DFT results

At the r²SCAN on r²SCAN+rVV10 geometries level, an I atom (bonded to Si; accepting 2 H bonds from O) of intact adsorbed SiH2I2 on OH-terminated amorphous InGaZnO₄ (6.9 OH nm⁻²) (θ = 0.86 nm⁻²) (remark: one small patch, and a learned potential made the glass; the surface is metastable, as it has a lower form; at best metastable, as a reacted form is lower) shows a Bader charge on I in the ground state of -0.59 e, a final-state Bader charge of I, including the core-hole charge of 0.09 e and a Bader electrons gained by the adsorbate upon core-hole creation (overestimates the charge transfer) of 0.15. At the r²SCAN on r²SCAN+rVV10 geometries level, an I atom (bonded to 2 Ni of the surface) of reacted SiH2I2 (split into SiH2 (on Ni and Si), I (on Ni) and I (on Si)) on clean (010)-oriented NiSi surface (Pnma convention, b shorter than a and c) (θ = 0.89 nm⁻²) (remark: the thin slab distorts; the surface is metastable, as it has a lower form; other products may be lower) shows a Bader charge on I in the ground state of -0.29 e, a final-state Bader charge of I, including the core-hole charge of 0.04 e and a Bader electrons gained by the adsorbate upon core-hole creation (overestimates the charge transfer) of 0.73. According to r²SCAN on r²SCAN+rVV10 geometries, an I atom (bonded to Si of the surface) of reacted HfI4 (split into ClHfI3 (with Cl from the slab, with no bond to the surface) and I (on Si)) on Cl–Si(100)(2×1) with one Si–Cl bond per dimer atom (θ = 0.85 nm⁻²) (remark: other products may be lower) has a Bader charge on I in the ground state of -0.47 e, a final-state Bader charge of I, including the core-hole charge of 0.10 e and a Bader electrons gained by the adsorbate upon core-hole creation (overestimates the charge transfer) of 0.36. At the r²SCAN on r²SCAN+rVV10 geometries level, an I atom (bonded to 2 Ni and Al of the surface) of reacted HI (split into I (on Al and Ni) and H (on Ni)) on bare NiAl(110) (coverage 1.08 per nm²) (remark: other products may be lower) shows a Bader charge on I in the ground state of -0.43 e, a final-state Bader charge of I, including the core-hole charge of -0.05 e and a Bader electrons gained by the adsorbate upon core-hole creation (overestimates the charge transfer) of 0.62.